Crystal  Space group  Case  Functional  Remark  Result
gaseous InCl2(NC4H8)  -  name: dichloro(pyrrolidino)indium  CCSD(T)//ωB97X-D3(BJ)  not checked against measurements; the ion is at best metastable  adiabatic IP 7.86 eV
(01-12) facet of InF3  -  ligand transfer F* + Ga(CH3)3 → CH3* + GaF(CH3)2, which hands CH3 to a top In atom (originally bonded to 6 F), periodic surface cell, 1.17 nm² in area  r²SCAN+rVV10  this method missed its lab check on barriers; a higher saddle may lie on the way; a ligand has nearly transferred in the adsorbed state; the barrier may be largely the molecule's release from another site; the saddle may be that of another motion  E_a from the adsorbed state 0.82 eV
quartz (SiO2)  P3221  fluorine-magnesium pair (F_O–Mg_Si), N↑ − N↓ equivalent to 1 μB at q = 0 and 0 μB at q = -1  HISS  the carrier changes its orbital on the way; such barriers missed their lab check, and real ones can be far lower  Marcus activation energy for hole capture by the defect in charge state -1 0.17 eV
outward diffusion of O at the Si-terminated C54-TiSi2(111) surface  -  axes a < b < c, the most weakly bound atom of an adsorbed layer of 4.4 O atoms/nm² (3 per cell), with the others left on the surface, from its most stable site 2.15 to 4.3 Å deep to that up to 2.15 Å deep  BEEF-vdW on rescaled rev-vdW-DF2 geometries  not checked against measurements; the clean surface is partly reconstructed; not the effective barrier, as the route passes a lower minimum that would trap the atom  E_TS − E_IS without zero-point energy 0.47 eV
β-Si3N4(0001) with 6.0 NH2 and 6.0 NH per nm²  -  band of the symmetric Mo-F stretch of F bonded to Mo (mixed with the motion of the slab's own bonds; one mode per cell) at the reacting site after the step N-H* + MoF6 → N-MoF5* + HF, 1.5 nm² cell  rev-vdW-DF2  not checked against measurements; other bonds also changed, which the equation doesn't show; the product may have lower forms; less sure, as it couples to atoms that were held  IR intensity per cell from the dynamic dipole normal to the surface 47 km/mol
palladium silicide Pd2Si  P-62m  chlorine trapped by the palladium vacancy, lowest among symmetry-inequivalent Pd sites, Cl coordinated by 6 Pd + 5 Si, host Si relaxed off ideal positions, incl. vacancy formation, μ(Cl) from gaseous Cl2, μ(Pd) from elemental Pd  RPBE on rescaled r²SCAN geometries  not checked against measurements  solution energy E_sol excluding zero-point energy 2.61 eV; zero-point-corrected dissolution energy (zero-point term from r²SCAN) 2.62 eV
OH-terminated m-HfO2(-111) (terminal OH: 2.3 nm⁻², bridging OH: 2.3 nm⁻²)  -  O atom (bonded to C, and to Hf of the surface; one of 2 alike) of intact adsorbed Cr(CO)6, adsorption density 0.76 nm⁻²  PBEsol ΔSCF on r²SCAN+rVV10 geometries  its lab check passed, but had no case like this; a bond of the surface opens  O 1s binding energy (referenced to the vacuum level of the adsorbate-free surface, calibrated to one measured line) 538.14 eV; O 1s binding energy shift relative to the substrate peak 2.80 eV
vacuum-separated Hf0.5Zr0.5O2 (111) slab containing 6 cation planes and constructed from the non-centrosymmetric orthorhombic structure (space group Pca2_1)  -  P along c, Hf and Zr in alternate planes, 1×2 periodicity, 2 OH⁻ on the positive polar surface and 2 H⁺ on the negative polar surface, doping 2 Y_Hf and 1 V_O per 91 Å², dopant sites in the top cation layer of the negative polar surface  r²SCAN on r²SCAN+rVV10 geometries  not checked against measurements; includes a lasting rearrangement of the host  dopant formation energy with bixbyite Y2O3 as source and monoclinic HfO2 as sink -0.715 eV per Y
a-GaZnO (Ga:Zn = 1:2)  -  Zn atom (neighbours O at 1.90, 1.94 and 2.09 Å; H at 1.68 Å; nearest metal Zn at 3.04 Å; 1.68 Å from the defect) at an O vacancy holding one H (charge +1; as H on metal; the missing O was bonded to 1 Ga and 3 Zn; nearest metals Zn at 1.7 Å, Zn at 2.3 Å, Zn at 2.5 Å, Zn at 2.6 Å and Ga at 3.3 Å)  HSE06 on r²SCAN geometries  such values missed their lab check; a learned potential made the glass; includes a lasting rearrangement of the glass; the sign means little, as η is near 1  QCC C_Q for Zn-67 -20.3 MHz; EFG tensor asymmetry 0.96
amorphous phase of In-Ga-Zn-O with 1:4:1 cation stoichiometry  -  H atom (neighbours Ga at 1.58 Å (which has 3 O), Zn at 1.67 Å (3 O); nearest O at 2.27 and 2.65 Å) at an O vacancy holding one H (charge -1; as H on metal; the missing O was bonded to 1 In, 2 Ga and 1 Zn; nearest metals Ga at 1.7 Å, Zn at 2.1 Å, In at 2.3 Å, Ga at 2.6 Å and Ga at 3.4 Å)  HSE06 on r²SCAN geometries  such values missed their lab check, which had only other elements; a learned potential made the glass; metals trap two of the electrons, and in HSE06 such forms are almost never as stable as charge +1; includes a lasting rearrangement of the glass  ²H quadrupolar coupling constant (C_Q) 0.108 MHz; EFG tensor asymmetry 0.14
wurtzite GaN  P63mc  Be on Ga's site next to Zn on Ga's site, net spin 0 μB at charge 0 and 1 μB at charge -1  DD-r²SCAN  one charge is never the lowest (negative U); such values missed their lab check  ΔE_rel at q = -1, initial geometry q = 0 3.57 eV
diamond(111):H at full coverage (one H per topmost C atom)  -  ordered monolayer of the alkene C10H20 (C-H* + R-CH=CH2 → C-CH2CH2R*, R = octyl), coverage 5.21 molecules nm⁻², 2 per surface cell  r²SCAN+rVV10 on rev-vdW-DF2 geometries  this kind of calculation missed its lab check; such changes were mostly too negative  coating-induced vacuum level shift without band bending -0.38 eV
Al3Sc  Pm-3m  interstitial F next to a vacancy of Sc  r2SCAN  not checked against measurements  formation energy relative to the most stable F site in the extreme Al-rich limit, where a native defect has zero formation energy 0.00 eV; formation energy relative to the most stable F site in the extreme Sc-rich limit, where a native defect has zero formation energy 2.11 eV; relative formation energy of F (most stable site = 0) at chemical potentials midway between the two limits 0.39 eV
the reaction N2O* → N2* + O* on Rh(111) precovered with 1.3 hfac per nm²  -  1.57 nm² cell, hfac: hexafluoroacetylacetonate  optB88-vdW//rev-vdW-DF2  not checked against measurements  energy change of the surface reaction, each species adsorbed on its own -2.69 eV
hydroxylated α-Al2O3 (0001) with a bridging OH density of 15.3 nm⁻²  -  reaction O-H* + Al(iPr)3 → O-Al(iPr)2* + C3H8 (first ligand exchange), simulation box cross-sectional area: 1.37 nm2  HSE06-D3(BJ)//r²SCAN+rVV10  -  computed band gap of the thin slab before the reaction step (surface states included) 5.65 eV; top of the slab's occupied states referenced to vacuum before the step -6.32 eV; energy of the slab's lowest unoccupied state relative to the vacuum level before reaction -0.67 eV; computed band gap of the thin slab after the reaction step (surface states included, any gas-phase product removed) 4.66 eV; position of the slab's highest filled level on the vacuum scale following the reaction and release of any volatile product -5.77 eV; slab LUMO energy relative to vacuum after the reaction step (any gaseous product removed) -1.10 eV
3C-SiC:O (F-43m, [O] = 1.5×10²¹ cm⁻³, 3.12% of Si sites)  -  neutral dopant superlattice, r2SCAN cell parameters of the undoped host, mm2 (C_2v) symmetry at the dopant, SOC excluded  r2SCAN  not checked against measurements  computed mean energy of the lowest majority-spin impurity band in the gap above the valence band edge 0.05 eV; computed bottom of the lowest in-gap impurity band (majority spin) above the VBM -0.15 eV; computed top of the lowest majority-spin impurity band in the gap above the valence band edge 0.16 eV; occupancy f of the lowest majority-spin impurity band (IB) in the gap 100 %; oxygen share of the lowest majority-spin impurity-derived band in the band gap 15 %; O-neighbor fraction of the lowest majority-spin IB in the gap 37 %